Computed values

| Crystal | Case | Functional | Remark | Result |
|---|---|---|---|---|
| OH-terminated amorphous SiO<sub>2</sub> (4.1 OH nm⁻²) | reaction O-H* + HfCpCl3 → O-HfCl3* + CpH (HfCpCl3 = trichloro(cyclopentadienyl)hafnium), 1.45 nm² supercell, gas pressure 10 Pa | transition-state theory on ωB97M-V//r²SCAN+rVV10 | r2SCAN+rVV10 missed its lab check on sticking probabilities; one patch of a glass that a learned potential made; the adsorbed and transition states count from slightly different forms of the surface; the reference surface relaxed to a lower form; the slab has a lower form; with estimated vibrations | decadic logarithm of the rate coefficient in s⁻¹ for reaction out of the adsorbed state at 250 °C 0.0 |
| clean W(110) surface | reaction [C2H5O]* + Ru(EtCp)2 → EtCp* + [C2H5O]Ru(EtCp) (Ru(EtCp)2 = bis(ethylcyclopentadienyl)ruthenium) at a full inhibitor layer of ethanol (bound by EtOH → C2H5O* + ½ H2; 6.7 per nm²), 1.48 nm² supercell, gas pressure 10 Pa | transition-state theory on optB88-vdW//r²SCAN+rVV10 | not checked against measurements; an inhibitor lifts off the surface, over an unknown barrier; from a constrained structure, not a true saddle; with estimated vibrations | decadic logarithm of the rate coefficient in s⁻¹ for reaction out of the adsorbed state at 250 °C -36.1 |
| clean Ru(0001) surface | reaction [C5H14NSi]* + AlCl3 → Cl* + [C5H14NSi]AlCl2* at a full inhibitor layer of (dimethylamino)trimethylsilane (bound by SiMe3(NMe2) → SiC5H14N* + ½ H2; 1.9 per nm²), 1.57 nm² supercell, gas pressure 10 Pa | transition-state theory on optB88-vdW//r²SCAN+rVV10 | not checked against measurements; from a constrained structure, not a true saddle; with estimated vibrations | decadic logarithm of the rate coefficient in s⁻¹ for reaction out of the adsorbed state at 250 °C -6.0 |
| OH-terminated amorphous Al<sub>2</sub>O<sub>3</sub> (7.2 OH nm⁻²) | reaction benzaldehyde → benzaldehyde* (bound by its C and its O), 1.11 nm² supercell, gas pressure 10 Pa | transition-state theory on HSE06-D3(BJ)//r²SCAN+rVV10 | r2SCAN+rVV10 missed its lab check on sticking probabilities; one patch of a glass that a learned potential made; the slab has a lower form; with estimated vibrations | decadic logarithm of the rate coefficient in s⁻¹ for reaction out of the adsorbed state at 250 °C 1.5 |
| Cu native-oxide surrogate, Cu<sub>2</sub>O(100) with 5.6 bridging OH per square nanometer | reaction CoCp2 → C10H9Co* + H* (by C-H scission; CoCp2 = bis(cyclopentadienyl)cobalt), 1.43 nm² supercell, gas pressure 10 Pa | transition-state theory on rev-vdW-DF2//r²SCAN+rVV10 | this method missed its lab check on sticking probabilities; a higher saddle may lie on the way; with estimated vibrations | decadic logarithm of the rate coefficient in s⁻¹ for reaction out of the adsorbed state at 250 °C 1.0 |
| amorphous Si3N4 with 4.3 NH2 and 4.3 NH per nm² | reaction [C2H3O2]* + Hf(NEtMe)4 → NEtMe* + [C2H3O2]Hf(NEtMe)3 (Hf(NEtMe)4 = tetrakis(ethylmethylamido)hafnium) at a full inhibitor layer of acetic acid (bound by AcOH + NH2* → C2H3O2* + NH3; 4.3 per nm²), 1.16 nm² cell, gas at 10 Pa | transition-state theory on ωB97M-V//r²SCAN+rVV10 | not checked against measurements; crowded by its periodic images; from a constrained structure, not a true saddle; its edge-sharing tetrahedra may be unusually reactive; one patch of a glass that a learned potential made; the slab has a lower form; with estimated vibrations | decadic logarithm of the rate coefficient in s⁻¹ for reaction out of the adsorbed state at 250 °C -14.1 |
| OH-terminated amorphous HfO<sub>2</sub> (6.7 OH nm⁻²) | reaction O-[C5H13O2Si]* + HfCp2Me2 → O-Hf(C5H5)2Me* + [C5H13O2Si]Me* (HfCp2Me2 = bis(cyclopentadienyl)dimethylhafnium) at a full inhibitor layer of trimethoxy(propyl)silane (bound by Si(nPr)(OMe)3 + H* → SiC5H13O2* + CH4O; 2.5 per nm²), less one molecule per cell,, 1.19 nm² supercell, gas pressure 10 Pa | transition-state theory on optB88-vdW//r²SCAN+rVV10 | not checked against measurements; an unconfirmed saddle; one patch of a glass that a learned potential made; with estimated vibrations | decadic logarithm of the rate coefficient in s⁻¹ for reaction out of the adsorbed state at 250 °C -10.6 |
| clean Mo(110) surface | reaction MoCl5 → MoCl4* + Cl* at a full inhibitor layer of ethanethiol (bound by EtSH → C2H5S* + ½ H2; 5.9 per nm²), 1.54 nm² supercell, gas pressure 10 Pa | transition-state theory on optB88-vdW//r²SCAN+rVV10 | not checked against measurements; each molecule is taken to wait as the bound ion; from a constrained structure, not a true saddle; the adsorbed precursor is ionized, so this holds only at about one per cell; the inhibitors move aside, over an unknown barrier; the top may be a constrained point on the way into the layer; with estimated vibrations | decadic logarithm of the rate coefficient in s⁻¹ for reaction out of the adsorbed state at 400 °C 0.0 |
| hydroxylated m-ZrO<sub>2</sub>(-111) slab carrying 4.5 bridging OH per nm² | reaction Ru(tmm)(CO)3 → Ru(tmm)(CO)2* + CO (Ru(tmm)(CO)3 = tricarbonyl(trimethylenemethane)ruthenium) at a full inhibitor layer of butylphosphonic acid (bound by BuPO3H2 + OH* → PC4H10O3* + H2O; 4.5 per nm²), less one molecule per cell,, 1.33 nm² supercell, gas pressure 10 Pa | transition-state theory on optB88-vdW//r²SCAN+rVV10 | not checked against measurements; a surface atom is drawn up, over an unknown barrier; from a constrained structure, not a true saddle; the reference layer relaxed to a lower form; with estimated vibrations | decadic logarithm of the rate coefficient in s⁻¹ for reaction out of the adsorbed state at 250 °C -47.1 |
| OH-terminated amorphous TiO<sub>2</sub> (4.1 OH nm⁻²) | reaction Hf(NMe2)4 → Hf(NMe2)3* + NMe2* (Hf(NMe2)4 = tetrakis(dimethylamido)hafnium), 1.46 nm² supercell, gas pressure 10 Pa | transition-state theory on rev-vdW-DF2//r²SCAN+rVV10 | this method missed its lab check on sticking probabilities; one patch of a glass that a learned potential made; with estimated vibrations | decadic logarithm of the rate coefficient in s⁻¹ for reaction out of the adsorbed state at 250 °C 7.4 |
| clean Cu(111) surface | reaction [C4H10N]* + HfCl4 → Cl* + [C4H10N]HfCl3 at a full inhibitor layer of butylamine (bound by BuNH2 → C4H10N* + ½ H2; 6.1 per nm²), 1.48 nm² supercell, gas pressure 10 Pa | transition-state theory on optB88-vdW//r²SCAN+rVV10 | not checked against measurements; from a constrained structure, not a true saddle; with estimated vibrations | decadic logarithm of the rate coefficient in s⁻¹ for reaction out of the adsorbed state at 250 °C -15.2 |
| bare TiN(100) | reaction Ru(C6H6)(chd) → Ru(chd)* + C6H6* (Ru(C6H6)(chd) = (benzene)(1,3-cyclohexadiene)ruthenium) at a full inhibitor layer of butanethiol (bound by BuSH → C4H9S* + ½ H2; 5.6 per nm²), 1.78 nm² cell, gas at 10 Pa | transition-state theory on rev-vdW-DF2//r²SCAN+rVV10 | not checked against measurements; from a constrained structure, not a true saddle; its electronic state is in doubt; the inhibitors move aside, over an unknown barrier; the reference layer relaxed to a lower form; with estimated vibrations | decadic logarithm of the rate coefficient in s⁻¹ for reaction out of the adsorbed state at 250 °C -50.2 |
| OH-terminated amorphous Ta<sub>2</sub>O<sub>5</sub> (4.7 OH nm⁻²) | reaction O-[C3H9Si]* + HfCl4 → O-HfCl3* + [C3H9Si]Cl at a full inhibitor layer of (dimethylamino)trimethylsilane (bound by SiMe3(NMe2) + H* → SiC3H9* + C2H7N; 3.9 per nm²), less one molecule per cell,, 1.27 nm² supercell, gas pressure 10 Pa | transition-state theory on optB88-vdW//r²SCAN+rVV10 | not checked against measurements; one patch of a glass that a learned potential made; the slab has a lower form; with estimated vibrations | decadic logarithm of the rate coefficient in s⁻¹ for reaction out of the adsorbed state at 250 °C -6.4 |
| clean Co(0001) surface | reaction [C2H5O]* + Hf(NMe2)4 → NMe2* + [C2H5O]Hf(NMe2)3 (Hf(NMe2)4 = tetrakis(dimethylamido)hafnium) at a full inhibitor layer of ethanol (bound by EtOH → C2H5O* + ½ H2; 5.4 per nm²), 1.47 nm² supercell, gas pressure 10 Pa | transition-state theory on optB88-vdW//r²SCAN+rVV10 | not checked against measurements; an unconfirmed saddle; with estimated vibrations | decadic logarithm of the rate coefficient in s⁻¹ for reaction out of the adsorbed state at 250 °C -11.8 |
| amorphous WO<sub>3</sub> with an OH density of 4.1 nm⁻², as a model of native W oxide | reaction Ru(EtCp)2 → Ru(EtCp)* + EtCp* (Ru(EtCp)2 = bis(ethylcyclopentadienyl)ruthenium), 1.46 nm² supercell, gas pressure 10 Pa | transition-state theory on optB88-vdW//r²SCAN+rVV10 | r2SCAN+rVV10 missed its lab check on sticking probabilities; a higher saddle may lie on the way; one patch of a glass that a learned potential made; the saddle covers only part of the step; with estimated vibrations | decadic logarithm of the rate coefficient in s⁻¹ for reaction out of the adsorbed state at 250 °C -11.8 |
| clean Pt(111) surface | reaction Ru(tmm)(CO)3 → Ru(tmm)(CO)2* + CO* (Ru(tmm)(CO)3 = tricarbonyl(trimethylenemethane)ruthenium) at a full inhibitor layer of ethanol (bound by EtOH → C2H5O* + ½ H2; 4.2 per nm²), 1.67 nm² supercell, gas pressure 10 Pa | transition-state theory on rev-vdW-DF2//r²SCAN+rVV10 | not checked against measurements; from a constrained structure, not a true saddle; the reference layer relaxed to a lower form; the top may be a constrained point on the way into the layer; with estimated vibrations | decadic logarithm of the rate coefficient in s⁻¹ for reaction out of the adsorbed state at 250 °C -9.9 |